First-principles data

Q: What does DFT (r2SCAN) give for WMnB in Fmmm?
A: The atomic volume is 11 Å³/atom.

Task: estimate the r²SCAN+rVV10 result for TeSe2 in P-3m1.
Answer: atomic volume 27 Å³/atom

Task: estimate the DFT (r2SCAN) result for La3Nb2Ge2 in P4/nmm.
Answer: atomic volume 26 Å³/atom

Task: estimate the DFT (r2SCAN) result for Ti3CrC in P2/m.
Answer: atomic volume 14 Å³/atom

Task: estimate the hybrid DFT (HSE06) result for RbTlI2Br2 in C2/c.
Answer: atomic volume 47 Å³/atom

Task: estimate the r²SCAN+D4 result for Bi2ZnTiO6 in P2.
Answer: atomic volume 19 Å³/atom

Q: What does DFT (r2SCAN) give for ZnRu2O5 in Cc?
A: The atomic volume is 11 Å³/atom.

Q: What does r²SCAN+rVV10 give for LaBiSbO6 in C2/c?
A: The atomic volume is 13 Å³/atom.

Task: estimate the r²SCAN+U+rVV10 result for V2MoO7 in P4mm.
Answer: atomic volume 13 Å³/atom

Task: estimate the DFT (r2SCAN) result for Fe2TiS4 in P-3m1.
Answer: atomic volume 20 Å³/atom

Task: estimate the r²SCAN+U+rVV10 result for Hg2MnF6 in P2/c.
Answer: atomic volume 13 Å³/atom

Task: estimate the DFT (r2SCAN) result for Ge2WO5 in P21/c.
Answer: atomic volume 16 Å³/atom